{"formula": "LaBi₂FeO₆", "sg": "R3", "case": "neutral vacancy on the bismuth sublattice (3-fold site), 30 atoms per supercell", "xc": "PBEsol", "mean outward displacement of first-shell atoms from the defect site [Å]": 0.300, "maximum host-atom displacement [Å]": 0.527}
{"formula": "In4AsN3", "sg": "Pm-3m", "xc": "PBEsol", "formation energy [eV per atom]": 0.5}
{"formula": "calcium lanthanum sulfide", "sg": "I-42d", "case": "selenium dopant on a sulfur site, 1 out of 16", "xc": "HSE06@PBE", "calculated largest spacing between adjacent energy levels near the Fermi level [eV]": 3.193, "calculated gap between the highest occupied and lowest unoccupied levels [eV]": 3.193, "measured": "undoped CaLa2S4 (Th3P4 type, I-43d): band gap 2.7 eV (powder)"}
{"formula": "Mg₂Pt₂TiMnO₈", "sg": "C2/m", "xc": "PBEsol", "theoretical density [g/cc]": 6.603, "⟨dNN⟩ [Å]": 1.945, "a [Å]": 11.06, "lattice parameter b [Å]": 5.972, "c lattice constant [Å]": 5.508, "∠(a, c) of the conventional cell [degrees]": 112.2}
{"formula": "(100)-oriented W₂MoSi₆ surface", "sg": "C2/m", "case": "17.6 Å thick film", "xc": "PBEsol", "WF [eV]": 4.8}
{"formula": "ZrSeTe", "sg": "P3m1", "case": "ultrathin sheet, layer count 1", "xc": "LDA", "energy of cleavage [J m-2]": 0.3}
{"formula": "Ga₄AlSb₅", "sg": "Imm2", "xc": "r2SCAN", "average electron effective mass [m_e]": 0.04}
{"formula": "MgZnO₂", "sg": "P3m1", "case": "manganese dopant on a zinc site, 1 out of 9", "xc": "PBE", "M_tot per cell [Bohr magnetons]": 5.001, "max. atomic spin moment ms [Bohr magnetons]": 4.341}
{"formula": "Cu₄Bi₃SbS₈", "sg": "Pm", "xc": "PET-OMAD-S (machine-learned potential)", "transverse sound velocity vt of the polycrystalline aggregate [km s⁻¹]": 1.958, "Debye temperature from elastic wave velocities [K]": 237.1}
{"formula": "titanium monosilicide", "case": "slab cut parallel to the (010) plane, about 7 Å thick, with carbon in place of the outermost silicon", "xc": "AM05", "WF [eV]": 2.3}
{"formula": "BN", "sg": "P-6m2", "case": "sheet, 1 layer", "xc": "HSE06", "E_vac − E_CBM [eV]": 0.9, "measured": "BN (cubic, F-43m): electron affinity -0.3 eV"}
{"formula": "lithium iron arsenide", "case": "slab cut parallel to the (100) plane, around 8 Å in thickness", "xc": "LDA", "WF [eV]": 4.1}
{"formula": "MgCdB₄H₁₆", "sg": "Cmm2", "xc": "LDA", "calculated bandgap energy [eV]": 4.2}
{"formula": "Na₄Li₂MnCl₈", "sg": "I4/mmm", "case": "neutral lithium on the sodium site, 30 atoms per supercell", "xc": "r²SCANh", "calculated largest spacing between adjacent energy levels near the Fermi level [eV]": 5.199, "calculated gap between the highest occupied and lowest unoccupied levels [eV]": 5.199, "M_tot per cell [Bohr magnetons]": 10, "max. atomic spin moment ms [Bohr magnetons]": 4.503}
{"formula": "GeSi₃C₃Sn", "sg": "Cm", "case": "neutral silicon on the germanium site, 32 atoms per supercell", "xc": "revTPSS", "density of states within about 0.4 eV of the Fermi energy [states/eV per atom]": 0.093}
{"formula": "InScO₃", "sg": "P6₃/mmc", "case": "neutral indium on the scandium site, 30 atoms per supercell", "xc": "PBE", "calculated largest spacing between adjacent energy levels near the Fermi level [eV]": 2.130, "calculated gap between the highest occupied and lowest unoccupied levels [eV]": 2.130}